Cl5Cs2FTc (space group No. 107) by SevenNet-0 (machine-learned potential) -> formation energy per atom -1.6 eV/atom